DFT results

compound, symmetry, case, functional, remark, result
B2 RuSc, -, -, DFT-PBEsol, -, DOS within ~0.4 eV of EF 0.849 states/eV per atom; orientationally averaged unscreened plasma frequency 7.511 eV; (ρλ)_avg over directions 6.314 10⁻¹⁶ Ω m²
In4TeSe2S, P3m1, "neutral In vacancy (site 2 of 4), 32-atom cell, from the pure elements", PBE+D3(BJ), -, energy of formation 2.6 eV
HfNiSi2, "Pmn21, orthorhombic", -, DFT-PBEsol, -, DOS within ~0.2 eV of EF 0.294 states/eV per atom
GaScAl2N4, Pm, -, optB88-vdW, -, theoretical bandgap 2.9 eV
AgCCd2Cl, "Pm, monoclinic", "Ag-site Hg, 1 in every 6 substituted", DFT-r2SCAN, doubtful, average distance from the dopant site to its 2 nearest neighbors 2.154 Å
hexagonal MoP, -, "(11-20) surface, slab thickness = 4.9 Å", DFT-PBE, -, specific surface energy 2.2 J/m2
ordered Sn0.2Si0.8C, "P3m1, trigonal", -, r2SCAN+rVV10, -, theoretical width of the largest electronic gap close to EF 1.234 eV; theoretical energy gap between occupied and unoccupied states 1.234 eV
FeLiP, "P4/nmm, tetragonal", "P-site As, 1 in every 8 substituted", DFT (LDA), doubtful, DOS within ~0.4 eV of EF 0.494 states/eV per atom
MoReSe4, Cm, "sheet, 1 layer", PBE+D3(BJ), -, DOS within ~0.2 eV of EF 0.415 states/eV per atom
In, "Im-3m, cubic", "substitutional Ag dopant, 1 in every 32 substituted", DFT-PBEsol, doubtful, substitution energy E_sub 0.0 eV
ordered AlAs0.75P0.25, "P-43m, cubic", -, PET-OMat-S (machine-learned potential), -, polycrystalline shear modulus in the Voigt-Reuss-Hill approximation 41.23 GPa; aggregate Young's modulus Y (VRH) 103.6 GPa; elastic tensor component C11 108.5 GPa; elastic tensor component C12 51.86 GPa; elastic tensor component C44 53.02 GPa; highest Γ-point phonon frequency of the simulation cell 385.6 cm⁻¹
Cd5Se3Te3Zn, "Cm, monoclinic", "neutral Se-on-Te antisite defect (next to 3 Cd and 1 Zn), 36-atom simulation cell, with respect to the elemental phases", DFT-r2SCAN, -, energy of formation -0.5 eV